We ran rVV10 on TaHfSe2Te2 [P2/m] and found that its formation energy is -0.7 eV per atom.
We ran DFT (r2SCAN) on RhScLiSb [F-43m] and found that its formation energy is -1.0 eV per atom.
When Sn3S3Se2Te [R3] is calculated with DFT (LDA), the formation energy is -0.3 eV per atom.
When BSe [R-3m] is calculated with RPA@r2SCAN, the formation energy is -0.3 eV per atom.
We ran DFT-PBEsol on Mg2Ti3 [R-3m] and found that its formation energy is 0.3 eV per atom.
When WRu3 [Pmmn] is calculated with TM (remark: doubtful: it includes the strain energy of another functional's geometry), the formation energy is 0.0 eV per atom.
We ran hybrid DFT (HSE06) on CuNb [P4/mmm] (remark: doubtful: it includes the strain energy of another functional's geometry) and found that its formation energy is 0.2 eV per atom.
When Ce2N2Te [P-3m1] is calculated with DFT (r2SCAN), the formation energy is -1.7 eV per atom.
When Ga2InN2As [P3m1] is calculated with DFT (LDA), the formation energy is -0.2 eV per atom.
When Mg2ZrTiO6 [C2/m] is calculated with DFT-PBEsol, the formation energy is -3.0 eV per atom.
When Ag2GeS3 [Cmc21] is calculated with DFT (LDA) (remark: doubtful: it includes the strain energy of another functional's geometry), the formation energy is -0.3 eV per atom. When it is measured, the formation enthalpy is -198 kJ/mol, or -0.342 eV/atom (298 K, EMF).
When TiV2S4Se2 [P-3m1] is calculated with PET-OMat-S (machine-learned potential) (remark: doubtful: it includes the strain energy of another functional's geometry), the formation energy is -0.9 eV per atom.
We ran MACE-MPA-0 (machine-learned potential) on Pt5Ru [Cmmm] and found that its formation energy is 0.0 eV per atom.
When AgLu4LaS8 [R3m] is calculated with DFT-PBEsol, the formation energy is -1.8 eV per atom.
When Ga2In5P3As4 [R3m] is calculated with hybrid DFT (HSE06), the formation energy is -0.3 eV per atom.
When ordered Cs0.5Na0.5TaO3 [Fm-3m] is calculated with DFT-PBEsol, the formation energy is -2.6 eV per atom.
We ran DFT (r2SCAN) on FeSi2 [P42/mnm] and found that its formation energy is 0.0 eV per atom. Experiment gives FeSi2 (Cmce) a formation enthalpy of -81.6 kJ/mol (298 K).
We ran DFT (r2SCAN) on ScCaPO [Pmma] and found that its formation energy is -2.4 eV per atom.
When Ag3AuCa [I4mm] is calculated with DFT (r2SCAN), the formation energy is -0.3 eV per atom.
When Nb3Ti3C4Si2 [P3m1] is calculated with DFT-PBEsol, the formation energy is -0.8 eV per atom.
We ran PET-MAD-S 1.6 (machine-learned potential) on HgSrKAs [F-43m] and found that its formation energy is -0.7 eV per atom.
When TiTaSb [I4/mmm] is calculated with DFT (LDA), the formation energy is -0.3 eV per atom.
When SrY2O4 [Cmcm] is calculated with DFT (r2SCAN), the formation energy is -3.6 eV per atom.
When Ga3Ru2 [I4/mmm] is calculated with DFT (LDA), the formation energy is -0.3 eV per atom.